DFT results

Q: What does DFT (PBEsol) give for a (100)-oriented surface of Mg1 Ni1 Ti1 (space group P4/nmm, no. 129) (7.5 Å thick)?
A: The density of states within about 0.2 eV of the Fermi level is 0.940 states/eV per atom.

Q: What does DFT (PBEsol) give for C1 Ni6 Zn2 (space group Fm-3m, no. 225)?
A: The density of states within about 0.2 eV of the Fermi level is 0.213 states/eV per atom, the shear modulus (Hill average) is 87.49 GPa, the Young's modulus (Hill average) is 230.7 GPa, the elastic constant C11 is 295.4 GPa, the elastic constant C12 is 170.3 GPa and the elastic constant C44 is 109.6 GPa.

Q: What does DFT (PBEsol) give for a (100)-oriented slab of Al1 Cu1 Zn2 (film thickness ~9 Å, plane indexed on the ordered lattice, Au replacing the outermost Al atoms) (remark: doubtful)?
A: The density of states within about 0.2 eV of the Fermi level is 0.275 states/eV per atom.

Q: What does DFT (PBEsol) give for a (100)-oriented surface of Hf2 Se3 (space group P2_1/m, no. 11) (12.7 Å thick) (remark: doubtful)?
A: The density of states within about 0.2 eV of the Fermi level is 0.339 states/eV per atom.

Q: What does HISS give for a (100)-oriented surface of As2 Fe4 Sc1 (space group P4_2/mnm, no. 136) (10.4 Å thick)?
A: The density of states within about 0.2 eV of the Fermi level is 0.224 states/eV per atom, the spin polarisation near the Fermi level is -15.53 % and the largest spin moment on one atom is 3.048 μB.

Task: estimate the HSE06 hybrid DFT result for a (10-10)-oriented surface of Al1 As3 In2 (space group P-3m1, no. 164) (16.9 Å thick).
Answer: density of states within about 0.2 eV of the Fermi level 0.293 states/eV per atom

Task: estimate the HSE06 hybrid DFT result for a (11-20)-oriented surface of Au1 Mn4 N2 Ni1 (space group P-6m2, no. 187) (5.6 Å thick).
Answer: density of states within about 0.2 eV of the Fermi level 0.240 states/eV per atom, spin polarisation near the Fermi level -14.62 % and largest spin moment on one atom 3.649 μB

Task: estimate the r²SCAN+rVV10 result for a (100)-oriented surface of Ag3 Co1 Cu2 (space group C2/m, no. 12) (12.3 Å thick).
Answer: density of states within about 0.2 eV of the Fermi level 0.359 states/eV per atom, spin polarisation near the Fermi level -25.24 % and largest spin moment on one atom 1.929 μB

Q: What does r2SCAN meta-GGA give for a (101)-oriented surface of Fe4 Mn3 (space group I4/mmm, no. 139) (8.2 Å thick)?
A: The density of states within about 0.2 eV of the Fermi level is 0.810 states/eV per atom and the spin polarisation near the Fermi level is -57.46 %.

Task: estimate the mBEEF result for Zr2NiCu (space group P21/m).
Answer: density of states within about 0.2 eV of the Fermi level 0.740 states/eV per atom

Task: estimate the r2SCAN meta-GGA result for a (11-20)-oriented slab of Al4 Ir1 Ni2 Rh1 (slab thickness ca. 8 Å, Miller indices {110} in the underlying cubic lattice, Co substitution at the outermost Al positions).
Answer: density of states within about 0.2 eV of the Fermi level 0.673 states/eV per atom, spin polarisation near the Fermi level -39.94 % and largest spin moment on one atom 2.086 μB

Q: What does vdW-DF2 give for Ba2Zn2Al (space group C2/m)?
A: The density of states within about 0.2 eV of the Fermi level is 0.863 states/eV per atom.

Q: What does vdW-DF-cx give for a (110)-oriented surface of Ba1 La3 (space group P4/mmm, no. 123) (5.2 Å thick)?
A: The density of states within about 0.2 eV of the Fermi level is 1.409 states/eV per atom.

Task: estimate the DFT (PBEsol) result for Co1 Cu1 Ni1 (space group P4/nmm, no. 129).
Answer: density of states within about 0.2 eV of the Fermi level 0.884 states/eV per atom, spin polarisation near the Fermi level -62.17 %, shear modulus (Hill average) 89.70 GPa, Young's modulus (Hill average) 235.6 GPa, elastic constant C11 365.2 GPa and elastic constant C12 88.97 GPa

Q: What does HSE06 hybrid DFT give for Mo4 Sc3 (space group I4/mmm, no. 139)?
A: The density of states within about 0.2 eV of the Fermi level is 0.611 states/eV per atom.

Q: What does SCAN+rVV10 give for a (010)-oriented surface of Co1 Mo1 Nb1 Ti1 (space group Imm2, no. 44) (8.5 Å thick)?
A: The density of states within about 0.2 eV of the Fermi level is 1.066 states/eV per atom.

Task: estimate the r²SCAN+rVV10 result for a (101)-oriented surface of Co2 Mo1 Ti3 (space group P4/mmm, no. 123) (8.6 Å thick).
Answer: density of states within about 0.2 eV of the Fermi level 1.000 states/eV per atom

Task: estimate the DFT (PBEsol) result for Sc3AgAl3Ge2 (space group P-62m).
Answer: density of states within about 0.2 eV of the Fermi level 0.554 states/eV per atom, shear modulus (Hill average) 54.88 GPa, Young's modulus (Hill average) 138.7 GPa, elastic constant C11 155.1 GPa, elastic constant C12 69.81 GPa and elastic constant C13 64.81 GPa

Q: What does BLYP give for a (100)-oriented surface of C6 Ti3 V2 Zr1 (space group C2/m, no. 12) (13.7 Å thick)?
A: The density of states within about 0.2 eV of the Fermi level is 0.426 states/eV per atom.

Task: estimate the r²SCAN+rVV10+SOC result for the (100) surface of Ca2MgPt2 (space group Immm) (8.6 Å film) (remark: doubtful).
Answer: density of states within about 0.2 eV of the Fermi level 0.416 states/eV per atom

Q: What does DFT-LDA give for a (110) film of Pd2InAl (about 9 Å thick)?
A: The density of states within about 0.2 eV of the Fermi level is 0.364 states/eV per atom.

Task: estimate the DFT (PBEsol) result for a (001)-oriented surface of Ba2 Co1 N2 (space group I4/mmm, no. 139) (19.0 Å thick).
Answer: density of states within about 0.2 eV of the Fermi level 0.563 states/eV per atom, spin polarisation near the Fermi level 87.16 %, largest spin moment on one atom 0.805 μB, magnetocrystalline anisotropy (positive for an easy axis) 0.017 meV/atom and orbital moment of the most magnetic element -0.006 μB

Task: estimate the DFT-LDA result for a (110)-oriented surface of Al2 Ni1 Ti1 (space group P4/mmm, no. 123) (10.0 Å thick).
Answer: density of states within about 0.2 eV of the Fermi level 0.775 states/eV per atom

Q: What does v2-sregTM give for a (010)-oriented surface of C4 Hf1 Mo1 Zr2 (space group C2/m, no. 12) (8.1 Å thick)?
A: The density of states within about 0.2 eV of the Fermi level is 0.366 states/eV per atom.

Q: What does DFT (PBEsol) give for a (110)-oriented surface of Au1 Hf1 Pt2 (space group P4/mmm, no. 123) (12.2 Å thick)?
A: The density of states within about 0.2 eV of the Fermi level is 0.343 states/eV per atom.

Task: estimate the DFT (PBEsol) result for a (100)-oriented surface of La1 Mn2 N1 Si1 (space group Cmcm, no. 63) (7.6 Å thick) (remark: not the ground state).
Answer: density of states within about 0.2 eV of the Fermi level 0.702 states/eV per atom, spin polarisation near the Fermi level 0.15 % and largest spin moment on one atom 2.142 μB

Task: estimate the DFT-LDA result for a (001)-oriented surface of Ge2 Nb1 Sc2 Ti1 (space group P-4m2, no. 115) (22.0 Å thick).
Answer: density of states within about 0.2 eV of the Fermi level 0.769 states/eV per atom

Task: estimate the TASK result for a (10-10)-oriented surface of polonium (Po) (space group R-3m, no. 166) (5.5 Å thick).
Answer: density of states within about 0.2 eV of the Fermi level 0.184 states/eV per atom

Task: estimate the HSE06+D3(BJ) result for Hf1 Nb1 S6 Sn1 (space group P312, no. 149).
Answer: density of states within about 0.2 eV of the Fermi level 0.149 states/eV per atom

Task: estimate the HSE06 hybrid DFT result for a (10-10)-oriented surface of Pd1 Se2 Zr6 (space group P-62m, no. 189) (6.4 Å thick).
Answer: density of states within about 0.2 eV of the Fermi level 1.142 states/eV per atom

Q: What does DFT (PBEsol) give for a (110)-oriented surface of Ti2 Zn1 Zr3 (space group P4/mmm, no. 123) (8.6 Å thick)?
A: The density of states within about 0.2 eV of the Fermi level is 1.471 states/eV per atom.

Q: What does DFT-LDA give for Sc5Sb4S (space group I4/mmm)?
A: The density of states within about 0.2 eV of the Fermi level is 0.295 states/eV per atom.